Computed values

At the r2SCAN+rVV10 level, W-doped monoclinic Hf0.5Zr0.5O2 (P21/c) with 6.25% of cation sites doped and charge-compensating cation vacancies on 3.12% of cation sites (zero pressure, one Zr15Hf14W2O64 SQS) shows a lattice angle β of 99.4 ° and a V per cation of 34.39 Å3. At the r2SCAN+rVV10 level, monoclinic HfO2, space group P21/c, with Ti substituted on 6.25% of the cation sublattice (film constrained in plane to the (001) net of the polar phase, biaxially strained by +2%, own lowest-energy orientation, alloy modeled by one Hf30Ti2O64 SQS) shows a lattice angle β of 99.6 °, a V per cation of 34.12 Å3 and a σin-plane, mean (+ tensile, − compressive) of -0.2 GPa. At the r2SCAN+rVV10 level, monoclinic (P21/c) ZrO2 with S on 6.25% of the anion sites (fully relaxed Zr32O60S4 supercell) shows a lattice angle β of 98.5 ° and a V per cation of 35.65 Å3.